Calculated properties

Formula & Symmetry & System & Functional & Remark & Result \\
\hline
Sc-Au-Tl compound Sc2AuTl & P4/mmm & - & r²SCAN & - & elastic constant C13 76.10 GPa; elastic constant C33 108.7 GPa; elastic constant C44 45.15 GPa; Poisson's ratio (Hill average) 0.331; longitudinal speed of sound in a polycrystal 3.725 km/s; transverse speed of sound in a polycrystal 1.872 km/s \\
MgGeN2 & R-3m & - & GGA-PBEsol & - & elastic constant C13 53.67 GPa; elastic constant C33 433.2 GPa; elastic constant C44 131.2 GPa; Poisson's ratio (Hill average) 0.193; longitudinal speed of sound in a polycrystal 8.556 km/s; transverse speed of sound in a polycrystal 5.280 km/s \\
Cu-Al compound Cu2Al & I4/mmm & - & HSE & - & elastic constant C13 97.35 GPa; elastic constant C33 195.6 GPa; elastic constant C44 97.51 GPa; Poisson's ratio (Hill average) 0.343 \\
cobalt palladium germanide (Co6PdGe4) & P3m1 & - & GGA-PBEsol & - & elastic constant C13 129.9 GPa; elastic constant C33 196.1 GPa; elastic constant C44 42.23 GPa; largest spin moment on one atom 1.317 μB; Poisson's ratio (Hill average) 0.380; longitudinal speed of sound in a polycrystal 5.136 km/s \\
Lu-Co-Zn compound Lu3Co2Zn & P4/mmm & - & GGA-PBEsol & - & elastic constant C13 61.11 GPa; elastic constant C33 151.4 GPa; elastic constant C44 51.03 GPa; largest spin moment on one atom 0.466 μB; Poisson's ratio (Hill average) 0.267; longitudinal speed of sound in a polycrystal 3.858 km/s \\
BaSrSbCl & R3m & - & GGA-PBEsol & - & elastic constant C13 17.46 GPa; elastic constant C33 23.50 GPa; elastic constant C44 15.20 GPa; Poisson's ratio (Hill average) 0.292; longitudinal speed of sound in a polycrystal 2.949 km/s; transverse speed of sound in a polycrystal 1.599 km/s \\
magnesium sulfide (MgS) & R3m & - & GGA-PBEsol & - & elastic constant C13 41.89 GPa; elastic constant C33 84.30 GPa; elastic constant C44 16.83 GPa; Poisson's ratio (Hill average) 0.359; longitudinal speed of sound in a polycrystal 6.275 km/s; transverse speed of sound in a polycrystal 2.946 km/s \\
lanthanum bismuth copper oxide (LaBiCu2O4) & P-3m1 & - & GGA-PBEsol & - & elastic constant C13 87.84 GPa; elastic constant C33 198.9 GPa; elastic constant C44 8.36 GPa; Poisson's ratio (Hill average) 0.405; longitudinal speed of sound in a polycrystal 4.637 km/s; transverse speed of sound in a polycrystal 1.851 km/s \\
Mo-Ni-Co compound Mo2NiCo & P4/mmm & lattice fixed to that of Mo2RhCo & r²SCAN & - & elastic constant C13 125.7 GPa; elastic constant C33 270.8 GPa; elastic constant C44 132.9 GPa; largest spin moment on one atom 1.470 μB; Poisson's ratio (Hill average) 0.279 \\
YSc4GaN6 & P3m1 & - & r²SCAN & - & elastic constant C13 94.45 GPa; elastic constant C33 426.1 GPa; elastic constant C44 113.3 GPa; Poisson's ratio (Hill average) 0.248; longitudinal speed of sound in a polycrystal 8.558 km/s; transverse speed of sound in a polycrystal 4.951 km/s \\
La2S2HF & P-6m2 & - & HSE & - & elastic constant C13 45.53 GPa; elastic constant C33 124.1 GPa; elastic constant C44 50.62 GPa; Poisson's ratio (Hill average) 0.257; longitudinal speed of sound in a polycrystal 5.411 km/s; transverse speed of sound in a polycrystal 3.095 km/s \\
Al-Pd-Cu compound AlPd2Cu & P4/mmm & - & DFT-LDA & - & elastic constant C13 167.9 GPa; elastic constant C33 250.2 GPa; elastic constant C44 112.7 GPa; Poisson's ratio (Hill average) 0.316; longitudinal speed of sound in a polycrystal 5.673 km/s; transverse speed of sound in a polycrystal 2.945 km/s \\
Mn-Fe-In compound MnFe3In4 & P4/mmm & - & r²SCAN+rVV10 & doubtful: it relaxed to a cell whose proportions differ from the given one's by over 8% & elastic constant C13 57.13 GPa; elastic constant C33 137.6 GPa; elastic constant C44 48.86 GPa; largest spin moment on one atom 3.769 μB; orbital moment of the most magnetic element 0.009 μB; Poisson's ratio (Hill average) 0.285 \\
In4Al3P6Sb & R3m & - & r²SCAN & - & elastic constant C13 38.20 GPa; elastic constant C33 140.4 GPa; elastic constant C44 33.04 GPa; Poisson's ratio (Hill average) 0.274; Vickers hardness (empirical estimate) 5.696 GPa; longitudinal speed of sound in a polycrystal 5.456 km/s \\
InAl3SbAs3 & P3m1 & - & r²SCAN & - & elastic constant C13 31.14 GPa; elastic constant C33 140.4 GPa; elastic constant C44 28.45 GPa; Poisson's ratio (Hill average) 0.268; Vickers hardness (empirical estimate) 5.363 GPa; longitudinal speed of sound in a polycrystal 5.069 km/s \\
Pd-Au-Al compound Pd2AuAl & P4/mmm & - & r²SCAN & - & elastic constant C13 150.1 GPa; elastic constant C33 198.0 GPa; elastic constant C44 72.52 GPa; Poisson's ratio (Hill average) 0.366; longitudinal speed of sound in a polycrystal 4.412 km/s; transverse speed of sound in a polycrystal 2.030 km/s \\
lanthanum copper cadmium arsenide (LaCuCdAs2) & P3m1 & - & r²SCAN & - & elastic constant C13 33.97 GPa; elastic constant C33 80.13 GPa; elastic constant C44 8.80 GPa; Poisson's ratio (Hill average) 0.331 \\
Ni9AuSn2 & P4/mmm & - & GGA-PBEsol & - & elastic constant C13 161.7 GPa; elastic constant C33 261.4 GPa; elastic constant C44 99.43 GPa; largest spin moment on one atom 0.455 μB; Poisson's ratio (Hill average) 0.329; longitudinal speed of sound in a polycrystal 5.225 km/s \\
Mg5ZnS2Te4 & P3m1 & - & GGA-PBEsol & - & elastic constant C13 28.48 GPa; elastic constant C33 75.47 GPa; elastic constant C44 10.58 GPa; Poisson's ratio (Hill average) 0.351; longitudinal speed of sound in a polycrystal 4.109 km/s; transverse speed of sound in a polycrystal 1.971 km/s \\
potassium iridium sulfide (KIrS2) & P6_3/mmc & - & r²SCAN & - & elastic constant C13 42.68 GPa; elastic constant C33 92.73 GPa; elastic constant C44 33.76 GPa; Poisson's ratio (Hill average) 0.269; longitudinal speed of sound in a polycrystal 4.673 km/s; transverse speed of sound in a polycrystal 2.627 km/s \\
beryllium zinc telluride (BeZn4Te5) & I-4 & - & GGA-PBEsol & - & elastic constant C13 40.59 GPa; elastic constant C33 76.52 GPa; elastic constant C44 35.09 GPa; Poisson's ratio (Hill average) 0.282; longitudinal speed of sound in a polycrystal 3.938 km/s; transverse speed of sound in a polycrystal 2.170 km/s \\
TiAl3-type TaPd3 & - & - & GGA-PBEsol & - & elastic constant C13 184.5 GPa; elastic constant C33 348.5 GPa; elastic constant C44 128.9 GPa; Poisson's ratio (Hill average) 0.317; longitudinal speed of sound in a polycrystal 5.182 km/s; transverse speed of sound in a polycrystal 2.685 km/s \\
La2InGaC2O2 & P3m1 & - & r²SCAN & - & elastic constant C13 88.19 GPa; elastic constant C33 180.7 GPa; elastic constant C44 64.99 GPa; Poisson's ratio (Hill average) 0.291; longitudinal speed of sound in a polycrystal 5.658 km/s; transverse speed of sound in a polycrystal 3.072 km/s \\
PbGeSeO6 & P312 & - & GGA-PBEsol & - & elastic constant C13 65.66 GPa; elastic constant C33 143.4 GPa; elastic constant C44 45.37 GPa; Poisson's ratio (Hill average) 0.300; longitudinal speed of sound in a polycrystal 5.434 km/s; transverse speed of sound in a polycrystal 2.905 km/s \\
CuAl3P2S2 & P-4m2 & - & PBEsol+U+SOC & - & elastic constant C13 66.87 GPa; elastic constant C33 115.5 GPa; elastic constant C44 50.52 GPa; Poisson's ratio (Hill average) 0.300; longitudinal speed of sound in a polycrystal 6.891 km/s; transverse speed of sound in a polycrystal 3.682 km/s \\
strontium manganese arsenide (SrMnAs) & P4/nmm & under an applied pressure of 4.5 GPa & HSE & doubtful: it relaxed to a cell whose proportions differ from the given one's by over 8% & elastic constant C13 34.08 GPa; elastic constant C33 86.88 GPa; elastic constant C44 36.10 GPa; largest spin moment on one atom 4.245 μB; Poisson's ratio (Hill average) 0.227; longitudinal speed of sound in a polycrystal 4.637 km/s \\
magnesium cadmium mercury telluride (MgCdHg2Te4) & R3m & - & r²SCAN & - & elastic constant C13 26.10 GPa; elastic constant C33 64.75 GPa; elastic constant C44 11.98 GPa; Poisson's ratio (Hill average) 0.343; longitudinal speed of sound in a polycrystal 3.057 km/s; transverse speed of sound in a polycrystal 1.494 km/s \\
RhCo5 & P-62m & - & r²SCAN & - & elastic constant C13 141.8 GPa; elastic constant C33 419.1 GPa; elastic constant C44 90.60 GPa; largest spin moment on one atom 1.936 μB; Poisson's ratio (Hill average) 0.331; longitudinal speed of sound in a polycrystal 6.006 km/s \\
potassium scandium bismuth oxide (KScBi2O6) & R3 & - & r²SCAN & - & elastic constant C13 69.79 GPa; elastic constant C33 122.1 GPa; elastic constant C44 46.37 GPa; Poisson's ratio (Hill average) 0.317; longitudinal speed of sound in a polycrystal 5.019 km/s; transverse speed of sound in a polycrystal 2.598 km/s \\
Ta-Ag-Ga compound TaAgGa2 & P4/mmm & - & GGA-PBEsol & - & elastic constant C13 116.6 GPa; elastic constant C33 215.3 GPa; elastic constant C44 61.19 GPa; Poisson's ratio (Hill average) 0.330; longitudinal speed of sound in a polycrystal 4.513 km/s; transverse speed of sound in a polycrystal 2.276 km/s \\
RhCo3Ni2Cu6 & I4/mmm & - & GGA-PBEsol & - & elastic constant C13 172.7 GPa; elastic constant C33 238.6 GPa; elastic constant C44 116.9 GPa; largest spin moment on one atom 1.700 μB; Poisson's ratio (Hill average) 0.346; longitudinal speed of sound in a polycrystal 5.492 km/s \\
molybdenum iron gallium carbide (MoFeGaC) & P-3m1 & - & GGA-PBEsol & - & elastic constant C13 168.9 GPa; elastic constant C33 323.6 GPa; elastic constant C44 113.5 GPa; largest spin moment on one atom 1.137 μB; Poisson's ratio (Hill average) 0.307; longitudinal speed of sound in a polycrystal 6.248 km/s \\